Computed values

r2SCAN-L predicts that ZrMo₂ Laves phase has a magnetization M of 0.00 Bohr magnetons per atom.

vdW-DF-cx predicts that Eu2O2(SO4) (C2/c) has a magnetization M of 1.33 Bohr magnetons per atom.

PBE+D3 predicts that ScCo₂ (Fd3̄m, cubic) has a magnetization M of 0.54 Bohr magnetons per atom.

DFT-PBE predicts that Heusler Ru₂MnSi (remark: in its own antiferromagnetic order) has a magnetization M of 0.00 Bohr magnetons per atom.

BEEF-vdW gives face-centered cubic Sr a magnetization M of 0.00 Bohr magnetons per atom.

r2SCAN+D3 predicts that hcp Y (P6₃/mmc, hexagonal) has a magnetization M of 0.68 Bohr magnetons per atom.

LAK gives Fe₂VSn (Fm3̄m, cubic) a magnetization M of 0.92 Bohr magnetons per atom.

revPBE+D3 gives orthorhombic WTe₂ a magnetization M of 0.00 Bohr magnetons per atom.